Calculated properties

compound & space group & functional & remark & result \\
\hline
Ca3MgNi2 & C2/m & r2SCAN+rVV10 & elastically unstable & elastic constant C$_{46}$ -13.9 GPa \\
ZnMnSe$_{2}$O$_{8}$ & I$\bar{4}$m2, no. 119 & r2SCAN+U & - & DOS effective mass m$_{d}$* of the conduction band 0.38 m_e; conduction-band effective DOS at 300 K 5.9e+18 per cm³; energy distance to the next-lowest conduction band with the same spin orientation 1.61 eV; effective mass of holes 7.2 m_e; density-of-states mass m$_{d}$* for holes 6.3 m_e; effective density of states in the valence band at 300 K 4e+20 per cm³ \\
CsAsF4 & P21 & r²SCAN & - & 5p orbital population per Cs atom (occupied states) 6.0; VBM-referenced center of mass of the occupied Cs 5p partial DOS -5.33 eV; 4s orbital population per As atom (occupied states) 1.5; VBM-referenced center of mass of the occupied As 4s partial DOS -6.32 eV; 4p orbital population per As atom (occupied states) 1.4; VBM-referenced center of mass of the occupied As 4p partial DOS -3.87 eV \\
VTi$_{2}$O$_{5}$ & C2/c, no. 15 & r2SCAN+U & - & EFG tensor eigenvalue V$_{zz}$ for Ti 1.35 ×10²¹ V/m²; asymmetry parameter of the electric field gradient at Ti 0.70; size of the Ti NMR quadrupolar coupling C$_{Q}$ 8.09 MHz; Ti NQR frequency ν$_{NQR}$ (highest line) 1.64 MHz; EFG tensor eigenvalue V$_{zz}$ for V -1.74 ×10²¹ V/m²; asymmetry parameter of the electric field gradient at V 0.81 \\
Cu$_{2}$NaTeCl$_{8}$ & P$\bar{1}$, no. 2 & r2SCAN+U+rVV10 & - & Cu atomic magnetic moment μ(Cu) 0.32 μ_B \\
PdNiCa & Imma, no. 74 & r²SCAN & - & smallest nickel–nickel separation d$_{min}$ 2.53 Å; first-neighbor distance r(Ni–Pd) 2.61 Å; first-neighbor distance r(Ca–Ni) 3.00 Å \\
Tl2TbScTe4 & P2/m & r2SCAN+rVV10 & - & ΔE(VB1–VB2) 0.92 eV \\
Ni$_{16}$Sc$_{6}$Ge$_{7}$ & Fm$\bar{3}$m, no. 225 & r²SCAN & - & EFG tensor eigenvalue V$_{zz}$ for Sc 2.05 ×10²¹ V/m²; asymmetry parameter of the electric field gradient at Sc 0.00; size of the Sc NMR quadrupolar coupling C$_{Q}$ 10.9 MHz; Sc NQR frequency ν$_{NQR}$ (highest line) 2.33 MHz \\
Ca3RhC4 & C2/m & r²SCAN & - & small-sphere absorption in water over the 400–700 nm range 15 μm²/μm³; small-sphere absorption in water over the 700–1350 nm range 10 μm²/μm³ \\
Ti4BiSb & Cmmm & r²SCAN & - & smallest titanium–titanium separation d$_{min}$ 2.90 Å; first-neighbor distance r(Ti–Bi) 2.92 Å; first-neighbor distance r(Ti–Sb) 2.92 Å \\
La7Ni2S2 & Imm2 & r²SCAN & - & volume 27 Å³/atom \\
NiYSrO$_{4}$ & I4mm, no. 107 & r2SCAN+U & - & CIELAB lightness L* 38; CIE 1976 a* coordinate 4; b* value -8; C* 10 \\
ZnNi$_{4}$Co & P4/mmm, no. 123 & r²SCAN & - & size of the Zn NMR quadrupolar coupling C$_{Q}$ 7.60 MHz; Zn NQR frequency ν$_{NQR}$ (highest line) 2.28 MHz \\
InPaGe$_{2}$ & P4/mmm, no. 123 & r²SCAN & - & N(E$_{F}$) with SOC 0.79 per eV per atom \\
Th2Ni17-type Zn$_{17}$Y$_{2}$ & - & r²SCAN & - & mean Y Bader volume 16.4 Å3; mean Zn Bader volume 15.3 Å3 \\
IrPTe & P21/c & r²SCAN & - & elastic constant C$_{46}$ -25.9 GPa \\
ZrHfSc$_{2}$P$_{4}$ & P2/m, no. 10 & r²SCAN & - & volume 18 Å³/atom \\
Sc$_{3}$Te$_{2}$Se$_{2}$ & C2/m, no. 12 & r2SCAN+rVV10 & - & 4p orbital population per Se atom (occupied states) 4.7; Se 4p-band center vs. E$_{F}$ (occupied states) -4.04 eV \\
V$_{2}$YBa$_{2}$F$_{11}$ & P3$_{2}$, no. 145 & r2SCAN+U & - & mean Ba Bader volume 23.8 Å3; mean Y Bader volume 12.3 Å3; mean V Bader volume 10.7 Å3; mean F Bader volume 14.2 Å3 \\
scheelite-type BiLiF$_{4}$ & - & GW (G0W0 from r2SCAN) & - & calculated min. direct gap 8.17 eV; QP renormalization factor Z$_{VBM}$ 0.81; renormalisation factor Z at the conduction-band minimum 0.85; calculated E$_{g}$^SOC 7.07 eV; calculated minimum direct band gap with spin-orbit coupling 7.29 eV \\
Cu$_{3}$Ga$_{2}$Se$_{6}$O$_{18}$ & P2$_{1}$/c, no. 14 & r2SCAN+U & - & maximum local spin magnetic moment μ$_{spin}$ within a sphere 0.72 μ_B; mean spin splitting ⟨ΔE$_{s}$⟩ of the filled bands (topmost 1 eV) 0.013 eV; average spin splitting within 1 eV above the conduction band minimum 0.003 eV; E(best non-AM order) − E(best AM order) 0.0 meV per magnetic atom \\
AlGa$_{7}$Ca$_{2}$ & P$\bar{4}$m2, no. 115 & r²SCAN & - & unscreened plasma energy of the conduction electrons 4.75 eV; lowest principal unscreened plasma frequency 2.62 eV; lowest-energy plasmon 13.44 eV; solar absorptance of an opaque sample 39 %; visible transmittance T$_{vis}$ at a film thickness of 10 nm 13 %; hyperbolic bandwidth 0.25 eV \\
WPaK$_{2}$O$_{6}$ & Fm$\bar{3}$m, no. 225 & r²SCAN & - & Pa 6d partial density of states at the Fermi level per eV per Pa atom 0.25; Pa 5f partial density of states at the Fermi level per eV per Pa atom 1.32; W 5d partial density of states at the Fermi level per eV per W atom 2.07; O 2p partial density of states at the Fermi level per eV per O atom 0.087 \\
CaScGe2 & Amm2 & r²SCAN & - & small-sphere absorption in water over the 400–700 nm range 11 μm²/μm³; small-sphere absorption in water over the 700–1350 nm range 8.4 μm²/μm³ \\